HSE06 ΔSCF on r2SCAN+rVV10 geometries gives a surface Zr atom (bonded to 6 O, and to Cl of the adsorbate; 1.4 Å below the adsorbate-free surface's top heavy atom) beside intact adsorbed Cl2 on clean monoclinic ZrO$_2$($\bar{1}$11) slab (adsorption density 0.75 nm⁻²) (remark: its lab check passed, but had no case like this; its calibration, in a metal, may not carry over; at best metastable, as a reacted form is lower; less sure for a transition metal in a compound) a core-level Zr 3d5/2 binding energy (from the vacuum level of the adsorbate-free surface, calibrated to one measured line) of 186.78 eV.